In8Bi4Se3S [#21] by DFT-PBEsol => ΔH_f -0.21 eV per atom
MnFe3Co2Si2 [#115] by DFT-PBEsol => calculated bandgap 0.00 eV
HfIn2 [#65] by DFT-PBEsol (remark: without LO-TO splitting) => highest optical phonon frequency at Γ 171 1/cm
SrCuAs, (11-20) film, about 8 Å thick (on the ordered crystal's own axes), with Sb for the outermost As by hybrid DFT (HSE06) => electron affinity χ 3.11 eV
LiCo2IO6 [#146] by RPA@r²SCAN (remark: doubtful: it includes the strain energy of another functional's geometry) => ΔH_f -0.92 eV per atom
Sr3MgIn2, (110)-oriented slab, about 9 Å thick, with Al for the outermost In by DFT-PBEsol => mean nearest-neighbour (NN) spacing 3.369 angstrom, thickness d from the bottommost to the topmost atom 5.866 angstrom, substituent–host nearest-neighbor distance in the film 3.213 angstrom
Sc2IrNiPt2 [#12] by PET-OMat-S (machine-learned potential) => ΔH_f -0.85 eV per atom
Fe4CoGe2 [#166], neutral Co antisite on the Fe site (Co_{Fe}) (next to 3 Co, 7 Fe and 4 Ge), 28-atom cell, from the pure elements by hybrid DFT (HSE06) (remark: doubtful: it includes the strain energy of another functional's geometry) => E_f -0.36 eV
Sb3AsS6 [#26], freestanding sheet, 1 layer by rVV10 (remark: doubtful) => electron affinity χ 4.73 eV
Mg3ZnGe2O8 [R-3m], Si substituting for Ge, 1 in 4 by hybrid DFT (HSE06) (remark: doubtful: it includes the strain energy of another functional's geometry) => substitution energy -3.04 eV
(010)-oriented Ba5Ca surface [#38], 4.3 Å film by DFT (r2SCAN) (remark: doubtful: the cells may differ in a second way, such as a distortion that only some of them made, so their differences needn't come from the stated change) => specific surface energy 0.37 J m-2
Ca3AuAl3Ge2 [P31m], Zn substituting for Al, 1 in 9 by DFT-PBEsol => substitution energy 0.09 eV